[DFT-r2SCAN] Ti3PN2 (P63/mmc): electrons per atom (filled shells, Ti 3d) = 2.7, band centre from the Fermi level (filled shells, Ti 3d) = -3.42 eV, electrons per atom (filled shells, P 3p) = 3.7, band centre from the Fermi level (filled shells, P 3p) = -4.00 eV, electrons per atom (filled shells, N 2p) = 4.2, band centre from the Fermi level (filled shells, N 2p) = -5.52 eV
[DFT-r2SCAN] CaMgSe2 (R-3m): distance to the next valence band = 0.03 eV
[DFT-r2SCAN] SrAg5In2 (Immm, orthorhombic): formation energy = -0.15 eV/atom
[DFT-r2SCAN] YMg2Cu2 (P21/m, monoclinic): width of hyperbolic range = 0.00 eV, mean interband ε2 from 800 to 2500 nm = 35
[DFT-r2SCAN] Y3CSe (C2/c): resistivity times mean free path along worst axis = 89.8 ×10⁻¹⁶ Ω m², spin polarisation of current = -11 %
[DFT-HSE06] In3AsSe3 (Pmn21): theoretical band gap = 1.01 eV
[DFT-r2SCAN] Sc3Rh5 (Cmmm, orthorhombic): width of hyperbolic range = 0.00 eV, mean interband ε2 from 800 to 2500 nm = 44
[r²SCAN+U] MgWF6 (R-3): mean Bader charge (Mg) = 1.81 e, mean Bader charge (W) = 2.80 e, mean Bader charge (F) = -0.77 e
[DFT-r2SCAN] MgTi (P4/nmm, tetragonal): density = 3.08 g/cm³
[DFT-r2SCAN] ScGa2AlO6 (C2/c, monoclinic): distance to the next valence band = 0.39 eV
[r²SCAN+rVV10] NiPo2 (P-3m1, trigonal): unscreened plasma energy of free electrons = 5.40 eV, least unscreened plasma energy over polarisations = 4.83 eV, lowest plasmon = 17.35 eV, plasmonic quality −ε1/ε2 at 633 nm = 0.78, sunlight absorbed by an opaque piece = 32 %, daylight through a 10 nm film = 27 %
[r²SCAN+U shifted to the HSE06 gap] Cr2(SO4)3 (R-3, rhombohedral): refractive index at 589 nm (across c) = 1.75, refractive index at 589 nm (along c) = 1.74